Simulation summary

TM gives Mg2Ir2Li3Zn (C222) (remark: doubtful: the cell and its end members may not have kept one structure) a ΔE_mix vs. I4/mmm MgIrZn₂ and I4/mmm MgIrLi₂ of -24.92 meV per atom.